Relaxed structures from a DFT study of an adatom of Ni on free-standing monolayer MoS2 (2H) under 2% biaxial compression

They can include metastable forms and reference structures, such as a clean host or a free molecule. Learned potentials proposed many of the starting structures, and made any amorphous part.

A slab (Mo36NiS72), relaxed in rev-vdW-DF2:
109
Lattice="18.6397 0 0 -9.3199 16.1425 0 0 0 19" pbc="T T F"
S 0 1.781 7.445
S 3.102 1.791 7.418
S 6.208 1.794 7.4
S 9.32 1.794 7.392
S 12.432 1.794 7.4
S 15.538 1.791 7.418
S -1.551 4.477 7.408
S 1.552 4.477 7.407
S 4.658 4.479 7.4
S 7.766 4.483 7.393
S 10.874 4.483 7.393
S 13.982 4.479 7.4
S -3.106 7.172 7.393
S 0 7.169 7.395
S 3.107 7.172 7.393
S 6.214 7.174 7.392
S 9.32 7.175 7.393
S 12.426 7.174 7.393
S -4.661 9.866 7.393
S -1.554 9.864 7.39
S 1.554 9.864 7.39
S 4.661 9.866 7.392
S 7.77 9.869 7.4
S 10.87 9.869 7.4
S -6.218 12.56 7.407
S -3.111 12.557 7.395
S 0 12.556 7.39
S 3.111 12.558 7.395
S 6.218 12.56 7.407
S 9.32 12.561 7.418
S -4.666 15.247 7.407
S -1.555 15.246 7.393
S 1.555 15.246 7.392
S 4.667 15.247 7.407
S -7.777 15.252 7.444
S 7.778 15.252 7.444
Mo 0 0 9.025
Mo 3.117 0.005 9.013
Mo 6.218 -0.001 8.988
Mo 9.32 0 8.981
Mo 12.422 -0.001 8.988
Mo 15.523 0.005 9.013
Mo 1.563 2.697 9.014
Mo 4.662 2.691 8.998
Mo 7.768 2.691 8.984
Mo 10.873 2.691 8.984
Mo 13.978 2.691 8.998
Mo 17.077 2.696 9.014
Mo -3.108 5.385 8.988
Mo 0 5.383 8.994
Mo 3.109 5.385 8.988
Mo 6.214 5.381 8.984
Mo 9.32 5.381 8.981
Mo 12.426 5.381 8.984
Mo -4.66 8.071 8.981
Mo -1.553 8.072 8.982
Mo 1.554 8.072 8.981
Mo 4.66 8.071 8.981
Mo 7.767 8.07 8.983
Mo 10.873 8.07 8.984
Mo -6.21 10.758 8.988
Mo -3.105 10.761 8.981
Mo 0 10.762 8.979
Mo 3.106 10.761 8.981
Mo 6.211 10.758 8.988
Mo 9.32 10.759 8.998
Mo 7.766 13.441 9.013
Mo 10.874 13.44 9.013
Mo -4.658 13.451 8.994
Mo -1.552 13.451 8.981
Mo 1.552 13.451 8.981
Mo 4.658 13.451 8.994
S 3.117 1.799 10.6
S 6.222 1.794 10.579
S 9.32 1.793 10.572
S 12.419 1.794 10.579
S 15.523 1.799 10.6
S -1.561 4.504 10.588
S 1.561 4.504 10.588
S 4.664 4.491 10.579
S 7.768 4.485 10.572
S 10.872 4.485 10.572
S 13.976 4.491 10.579
S -3.107 7.181 10.573
S 0 7.182 10.575
S 3.108 7.181 10.573
S 6.213 7.175 10.572
S 9.32 7.172 10.572
S 12.427 7.175 10.572
S -4.655 9.861 10.573
S -1.551 9.866 10.57
S 1.552 9.866 10.57
S 4.655 9.861 10.573
S 7.763 9.858 10.579
S 10.877 9.858 10.579
S -6.2 12.538 10.587
S 6.2 12.538 10.587
S 9.32 12.543 10.599
S -3.099 12.551 10.575
S 0 12.553 10.57
S 3.1 12.551 10.575
S -4.638 15.242 10.587
S -1.547 15.243 10.573
S 1.548 15.243 10.573
S 4.639 15.242 10.587
S 0 1.878 10.659
S -7.693 15.203 10.659
S 7.694 15.203 10.659
Ni -0.001 0 11.61

A slab (Mo36NiS72, charge -1, net moment 1 μB), relaxed in rev-vdW-DF2:
109
Lattice="18.6397 0 0 -9.3199 16.1425 0 0 0 19" pbc="T T F"
S 0 1.775 7.419
S 3.098 1.789 7.398
S 6.207 1.795 7.383
S 9.32 1.795 7.373
S 12.433 1.795 7.383
S 15.542 1.788 7.398
S -1.55 4.475 7.392
S 1.55 4.475 7.392
S 4.658 4.478 7.383
S 7.767 4.484 7.371
S 10.873 4.484 7.372
S 13.982 4.477 7.383
S -3.106 7.173 7.377
S 0 7.171 7.377
S 3.106 7.173 7.377
S 6.214 7.174 7.373
S 9.32 7.174 7.372
S 12.425 7.174 7.373
S -4.661 9.866 7.377
S -1.552 9.866 7.372
S 1.552 9.866 7.372
S 4.661 9.866 7.377
S 7.771 9.87 7.383
S 10.869 9.87 7.383
S -6.219 12.563 7.392
S -3.11 12.557 7.378
S 0 12.554 7.372
S 3.11 12.557 7.377
S 6.22 12.563 7.392
S 9.32 12.565 7.398
S -4.67 15.247 7.392
S -1.555 15.246 7.377
S 1.555 15.246 7.377
S 4.67 15.247 7.392
S -7.783 15.255 7.419
S 7.783 15.255 7.419
Mo 0 0 9.01
Mo 3.107 0.003 8.996
Mo 6.217 0.001 8.971
Mo 9.32 0.001 8.964
Mo 12.423 0.001 8.971
Mo 15.533 0.003 8.996
Mo 1.556 2.689 8.996
Mo 4.661 2.691 8.978
Mo 7.768 2.694 8.966
Mo 10.871 2.693 8.965
Mo 13.979 2.691 8.978
Mo 17.084 2.689 8.996
Mo -3.109 5.384 8.971
Mo 0 5.383 8.977
Mo 3.109 5.384 8.971
Mo 6.217 5.381 8.966
Mo 9.32 5.381 8.963
Mo 12.423 5.381 8.965
Mo -4.66 8.071 8.964
Mo -1.552 8.075 8.965
Mo 1.552 8.075 8.965
Mo 4.661 8.071 8.964
Mo 7.768 8.068 8.966
Mo 10.872 8.068 8.966
Mo -6.212 10.758 8.971
Mo -3.103 10.761 8.966
Mo 0 10.762 8.963
Mo 3.103 10.761 8.965
Mo 6.212 10.758 8.971
Mo 9.32 10.761 8.979
Mo -1.551 13.449 8.966
Mo 1.551 13.449 8.965
Mo -4.658 13.451 8.977
Mo 4.658 13.451 8.977
Mo 7.769 13.451 8.996
Mo 10.87 13.45 8.996
S 3.114 1.798 10.588
S 6.219 1.796 10.56
S 9.32 1.795 10.557
S 12.421 1.796 10.56
S 15.526 1.798 10.587
S -1.559 4.501 10.569
S 1.559 4.501 10.569
S 4.665 4.488 10.56
S 7.77 4.486 10.557
S 10.87 4.486 10.557
S 13.975 4.488 10.56
S -3.108 7.18 10.555
S 0 7.182 10.56
S 3.107 7.18 10.555
S 6.214 7.174 10.557
S 9.32 7.17 10.557
S 12.426 7.174 10.557
S -4.655 9.861 10.556
S -1.55 9.867 10.558
S 1.55 9.867 10.558
S 4.655 9.861 10.555
S 7.766 9.859 10.56
S 10.874 9.858 10.561
S -6.201 12.542 10.569
S 6.201 12.542 10.569
S 9.32 12.547 10.588
S -3.1 12.551 10.561
S 0 12.551 10.558
S 3.1 12.552 10.56
S -4.643 15.242 10.569
S -1.548 15.244 10.555
S 1.548 15.243 10.555
S 4.643 15.242 10.569
S 0 1.866 10.657
S -7.704 15.21 10.657
S 7.704 15.21 10.657
Ni 0 -0.001 11.629
